Crystal & Space group & System & Theory & Remark & Result \\
\hline
H-terminated Si(001)-(2×1) & - & reaction GeCl2(g) + H* → GeHCl2* (insertion in a surface bond) at a surface Si atom, cell area 2.36 nm² & r²SCAN+rVV10 & - & length of the new Ge-Si bond in the product 2.38 Å; length of the new Ge-H bond in the product 1.53 Å \\
S at the coincidence-site-lattice (CSL) interface of Cu(111) and trigonal Ta$_2$N(0001) with Ta termination & - & 1 solute per 0.72 nm², 13:9 surface unit cell match, twist angle 13.9°, Ta$_2$N strain -1.2% and -1.2% & r2SCAN & not checked against measurements; an idealized interface, with no sites tried inside the Ta2N; the conductor would break within itself first & free-surface segregation energy from a substitutional site in bulk Cu (negative if bound) (solute on the Ta2N fracture surface) -4.43 eV \\
gallium nitride (GaN) & - & interstitial O atom, overall spin moment 1 μB when the defect charge is +1, 0 μB when it is 0 & HISS & the same atoms are lower as another defect; other motions may carry the capture; such barriers missed their lab check, and real ones can be far lower & Marcus capture barrier (electron capture at charge +1) 0.36 eV \\
SiF2N(CH3)2 adsorbed on Si-terminated TaSi2(10-12) & - & - & rev-vdW-DF2 & this method missed its lab check & formation energy (against CH4(g), NH3(g), SiH4(g), HF(g) and H2(g)) -2.73 eV \\
the intermediate in the aqueous cleavage of the Si-C bond of Si(OH)F2-CH3 (a cluster model of a low-k organosilicate) by F⁻ & - & 3 further explicit waters, etchant at 1 mol/L, associative path; at this point: adduct & B3LYP-D4/C-PCM & - & Si-C distance (bond to the leaving group) 1.865 Å \\
[Ag(NH$_2$OH)(H$_2$O)$_3$]⁺(aq) & - & roughly seesaw, singlet, ligand bound by 1 amine N, protonated at O on N; ligand, in any protonation state: hydroxylamine & B3LYP-D4/C-PCM with no outer waters & - & O-H bond length of the most positive H 0.971 Å; zero-point energy 296.0 kJ/mol; coordination number of Ag 4 \\
a-HfO$_2$ slab with 6.7 surface OH per nm² & - & reaction HfCl4 → HfCl3* + Cl* at a full inhibitor layer of iodoethane (bound by EtI → C2H5* + I*; 1.7 per nm²), 1.19 nm² surface unit cell, gas-phase pressure of 10 Pa & transition-state theory on ωB97M-V//r²SCAN+rVV10 & not checked against measurements; one patch of a glass that a learned potential made; with estimated vibrations & log10 of the rate constant of the reaction from the adsorbed state in s⁻¹ (250 °C) 1.5 \\
non-polar orthorhombic (Pbcn) HfO2 with Sc on 6.25% of the cation sites, compensating vacancies on 1.56% of the O sites and uncompensated vacancies on 3.12% of the O sites & - & zero pressure, one Hf$_{30}$Sc$_2$O$_{61}$ SQS & r²SCAN+rVV10 & - & volume per cation site 36.02 Å³ \\
diffusion of O toward the bulk at the Ni/Si-terminated NiSi(111) surface & - & axes b < a < c, the most weakly bound atom of an adsorbed layer of 5.2 O atoms/nm² (4 per cell), with the others left on the surface, from its most stable site on the surface to that up to 2.15 Å deep & RPBE on rescaled rev-vdW-DF2 geometries & not checked against measurements; the layer reconstructs the surface, and other reconstructions may be lower; the saddle leads to a state with a displaced host atom & overall barrier (without zero-point energy) 2.28 eV \\
germanium (Ge) & Fd$\bar{3}$m, #227 & potassium interstitial at a coherent twin boundary (CTB) lying on (111), charge state +1, relative to its most stable bulk site & r²SCAN (VASP) & not checked against measurements & site energy (0.0 Å from the fault's middle, beside 6 Ge) -1.285 eV; site energy (2.9 Å from the fault's middle, beside 10 Ge) -0.015 eV; site energy (3.7 Å from the fault's middle, beside 10 Ge) -0.009 eV; site energy (7.0 Å from the fault's middle, beside 10 Ge) 0.003 eV \\
cadmium telluride (CdTe) & - & vanadium replacing Cd & r²SCAN+rVV10 & - & distance from the V atom to its nearest neighbour, Te (charge 0) 2.74 Å; displacement of the V atom from the lattice site (charge 0) 0.11 Å \\
alpha-quartz silica & - & interstitial Au atom, charge 0, spin 1/2, about C1 symmetry, nucleus: O with 2 Si at 1.62 to 1.63 Å, 3.07 Å from the atom with the most spin & r²SCAN on HSE06 geometries & this charge is never the stable one & quadrupole coupling eQVzz/h of ¹⁷O -5.23 MHz; net spin on the atom (in its Voronoi cell) 0.017 electrons \\
low-density amorphous structure of InGaZnO$_4$ at 5.24 grams per cubic centimetre & - & O atom (bonded to 2 Ga and 1 Zn; 2.65 Å from the defect) at an O vacancy (charge 0; the missing O was bonded to 2 Ga and 1 Zn; nearest metals Ga at 1.6 Å, Ga at 1.7 Å, Zn at 2.6 Å, Ga at 3.3 Å and Zn at 3.5 Å) & r2SCAN & such values missed their lab check; a learned potential made the glass; the sign means little, as η is near 1 & quadrupole coupling C_Q of ¹⁷O -4.37 MHz; field-gradient asymmetry η 0.90 \\
bare tungsten(110) & - & reaction Mo(NMe2)4 → Mo(NMe2)3* + NMe2* (Mo(NMe2)4 = tetrakis(dimethylamido)molybdenum) at a full inhibitor layer of acetylacetone (enol) (bound by Hacac → C5H7O2* + ½ H2; 2.7 per nm²), less one molecule per cell,, 1.48 nm² surface unit cell, gas-phase pressure of 10 Pa & transition-state theory on rev-vdW-DF2//r²SCAN+rVV10 & not checked against measurements; from a constrained structure, not a true saddle; its electronic state is in doubt; the product can fall back, so it assumes a further step that takes 1 s; the top may be a constrained point on the way into the layer; with estimated vibrations & log10 of the net rate per site in s⁻¹, ignoring competing reactions (150 °C) -19.2; log10 of the net rate per site in s⁻¹, ignoring competing reactions (250 °C) -19.0; log10 of the net rate per site in s⁻¹, ignoring competing reactions (350 °C) -18.8 \\
Cl on O's site in amorphous Ga-Zn oxide (Ga:Zn = 1:5) & - & at an O site originally bonded to Ga at 1.84 Å, Zn at 1.96 Å, Zn at 2.06 Å, Zn at 2.15 Å, Fermi level at the conduction band minimum, against ½Cl2 and ½O2 & HISS & a learned potential made the glass; not checked against measurements; one site in one model; the ion has left its site, so it's more like an interstitial near a neutral vacancy & formation energy (charge -1) 1.86 eV \\
calcium-doped tetragonal Hf$_{0.5}$Zr$_{0.5}$O$_2$ (P42/nmc), 3.12% of cation sites, with O vacancies on 1.56% (compensating) plus 3.12% (uncompensated) of O sites & - & zero pressure, one Zr$_{16}$Hf$_{15}$CaO$_{61}$ SQS & PBEsol & the same calculation in r2SCAN+rVV10 missed its lab check; the tetragonal cell is distorted, and is tetragonal only on average; functionals disagree widely; the atoms moved further after the cell was relaxed, which leaves some stress & mean static permittivity (at fixed strain) 58.9; lowest principal static permittivity (at fixed strain) 22.8; middle principal static permittivity (at fixed strain) 59.2; highest principal static permittivity (at fixed strain) 94.8 \\
reaction Mo((CH3)3CN)2(N(CH3)2)2* → Mo((CH3)3CN)2(CH3NCH2)(N(CH3)2)* + H* on Mo(110) precovered with 9.1 H per nm² & - & supercell area of 1.75 nm² & harmonic transition-state theory on optB88-vdW//rev-vdW-DF2 & the same calculation in rev-vdW-DF2 missed its lab check on clean surfaces' barriers; may be too fast, as any rise to the separated fragments isn't counted & log10 of the forward rate constant in s⁻¹ (200 °C) 9.3; log10 of the forward rate constant in s⁻¹ (300 °C) 10.0; log10 of the forward rate constant in s⁻¹ (400 °C) 10.4; log10 of the reaction probability per collision from the gas (300 °C, if the layer doesn't block it) 0.0 \\
(111) facet of CaF$_2$ & - & reaction Ca* + F* + SiCl4(g) → CaCl* + SiFCl3(g) at a top Ca atom (originally bonded to 7 F), 1.52 nm² supercell & r²SCAN+rVV10 & not checked against measurements & reaction energy of the ligand's uptake -0.73 eV \\
Mg-doped polar orthorhombic ZrO$_2$ (Pca2₁) with Mg on 9.38% of cation sites and charge-compensating vacancies on 4.69% of O sites & - & stress-free, single Zr$_{29}$Mg$_3$O$_{61}$ special quasirandom structure, lowest-barrier path found without constraints for polarization reversal in 32 formula units & r²SCAN+rVV10 & not checked against measurements; a more distorted form of the stress-free polar phase is lower; its saddle is one of uniform reversal & switching barrier 14.3 meV per formula unit \\
wurtzite Al$_{0.67}$Sc$_{0.33}$N containing 8.33 at.% yttrium relative to total cations & - & film orientation (0001), 0% biaxial strain, Al$_{28}$Sc$_{16}$Y$_4$N$_{48}$ simulation cell, one quasi-random structure & PBEsol & the same calculation in r2SCAN+rVV10 missed its lab check & optical permittivity perpendicular to c 5.68; optical permittivity along c 5.95 \\
CH$_2$C adsorbed on the Si-terminated Mo$_5$Si$_3$(110) surface & - & - & rev-vdW-DF2 & this method missed its lab check & formation energy (against CH4(g) and H2(g)) 1.94 eV \\
the reaction C6H6* → cyclo[CCHCHCHCHCH]* + H* on Rh(111) & - & - & harmonic transition-state theory on rev-vdW-DF2 & this method missed its lab check on barriers & log10 of the forward rate constant in s⁻¹ (200 °C) 3.0; log10 of the forward rate constant in s⁻¹ (300 °C) 4.9; log10 of the forward rate constant in s⁻¹ (400 °C) 6.2; log10 of the backward rate constant in s⁻¹ (300 °C, per site at unit coverages) 9.0; log10 of the reaction probability per collision from the gas (300 °C) 0.0 \\
second transition state in the aqueous cleavage of the Si-Si bond of Si(OH)F2-SiH3 (a cluster model of silicon) by HF2⁻ & - & 3 further explicit waters, etchant at 1 mol/L, associative path; at this point: Si-F forms and 3 H transfers & B3LYP-D4/C-PCM & - & Si-Si distance (bond to the leaving group) 2.369 Å; magnitude of the imaginary frequency 229 cm-1; Si-F distance (forming bond) 2.170 Å; angle between the forming bond and the bond to the leaving group 80 degrees \\
aqueous cleavage of the Si-P bond of SiH2(OH)-PH2 (a cluster model of phosphorus-doped silicon) by HF & - & 1 M etchant, 3 more waters treated explicitly, associative channel & PBE0-D3(BJ)/SMD//B3LYP-D4 & this method missed its lab check & Gibbs energy barrier at 25 °C (largest rise from the reactants or any minimum reached first) 54.2 kJ/mol; log10 of the Eyring rate per bond in s⁻¹ (25 °C, 1 mol/L of etchant) 3.3 \\
the first intermediate in the aqueous cleavage of the Si-O bond of SiF3-OSi(NH2)3 (a cluster model of silicon oxynitride) by F⁻ & - & 3 further explicit waters, etchant at 1 mol/L, associative path; at this point: adduct & B3LYP-D4/C-PCM & - & Si-O distance (bond to the leaving group) 1.633 Å \\
single H2O inserted into amorphous In-Ga-Zn oxide (10:1:1 cation ratio) as an intact molecule or an OH pair & - & at a site beside a void where it rests at charge 0 as two hydroxyls, with O bonded to In at 2.18 Å, In at 2.29 Å, In at 2.45 Å, and O bonded to Zn at 2.07 Å, In at 2.29 Å, In at 2.44 Å, Fermi level at the conduction band minimum, against water vapour & HSE06 (relaxed in HSE06) & a learned potential made the glass; not checked against measurements, and a related check on crystals missed; without dispersion; one site in one model; includes a lasting rearrangement of the glass; the glass itself moved as HSE06 relaxed it & formation energy (charge 0) -1.09 eV \\
an intermediate of the gas-phase ligand exchange MoOCl3 + BH3 → MoH(O)Cl2 + BH2Cl & - & doublet, with both the old and the new bonds & PW6B95-D3(BJ)//ωB97X-D3(BJ) & not checked against measurements & enthalpy at 298 K relative to the separated reactants -104.0 kJ/mol \\
zirconium trialuminide (Al$_3$Zr) & I4/mmm, #139 & Al vacancy, D023, mult. 4, site sym. 4mm & r²SCAN + dilute-defect thermodynamics with r²SCAN vibrations & this method missed its lab check on diffusion in compounds & log10 of the equilibrium concentration per lattice site at 400 °C (stoichiometric crystal) -11.9; log10 of the equilibrium concentration per lattice site at 400 °C (0.2 at.% excess Al) -14.8; log10 of the equilibrium concentration per lattice site at 400 °C (0.2 at.% excess Zr) -9.6 \\
monoclinic P21/c HfO$_2$ with 6.25% cation-site Gd doping and 1.56% of O sites vacant for charge compensation & - & epitaxially strained to the (001) plane of the polar phase at +1% biaxial strain, in its own lowest-energy orientation, single Hf$_{30}$Gd$_2$O$_{63}$ SQS & r²SCAN+rVV10 & - & effective coordination number of Gd 6.8; mean bond length of Gd 2.297 Å; effective coordination number of Hf 6.6; mean bond length of Hf 2.130 Å; effective coordination number of O 3.4; mean bond length of O 2.136 Å \\
a-GaZnO (Ga:Zn = 1:1) & - & O atom (bonded to 2 Ga and 1 Zn; 2.84 Å from the defect) at an O vacancy holding one H (charge +1; as H on metal; the missing O was bonded to 2 Ga and 2 Zn; nearest metals Zn at 1.8 Å, Zn at 2.0 Å, Ga at 2.5 Å, Zn at 3.0 Å and Ga at 3.0 Å) & r2SCAN & such values missed their lab check; a learned potential made the glass & quadrupole coupling C_Q of ¹⁷O 4.67 MHz; field-gradient asymmetry η 0.78 \\
the reaction SiF2N(CH3)2* → SiFN(CH3)2* + F* on Si-terminated CoSi2(111) & - & - & harmonic transition-state theory on RPBE//rev-vdW-DF2 & - & log10 of the forward rate constant in s⁻¹ (200 °C) 3.5; log10 of the forward rate constant in s⁻¹ (300 °C) 5.2; log10 of the forward rate constant in s⁻¹ (400 °C) 6.4; log10 of the backward rate constant in s⁻¹ (300 °C, per site at unit coverages) 11.1 \\
aqueous species Si(C$_6$H$_6$O$_7$)(OH)$_3$⁻ & - & trigonal bipyramidal, singlet, ligand bound by 1 alcohol O and 1 carboxyl O, protonated at carboxyl O ×2; ligand, in any protonation state: citrate & B3LYP-D4/C-PCM with 12 explicit outer waters & - & mean bond length from Si to the ligand's alcohol O 1.689 Å; mean bond length from Si to the ligand's carboxyl O 1.888 Å; mean bond length from Si to hydroxide 1.692 Å; number of hydrogen bonds donated to the outer waters 4; number of hydrogen bonds accepted from the outer waters 8 \\